First-principles data

At the GFN1-xTB (tight binding) level, ordered AlP0.25As0.75 (space group Amm2) (with the lattice vectors of Ga4PAs3) shows a G_Hill of 26.51 GPa, an isotropic Young's modulus in the Voigt–Reuss–Hill (VRH) scheme of 65.30 GPa, a ν_VRH of 0.231, a longitudinal sound velocity vl (polycrystalline) of 4.871 km/s, a polycrystalline shear wave velocity of 2.880 km/s and a Debye characteristic temperature from elastic data of 331.1 K.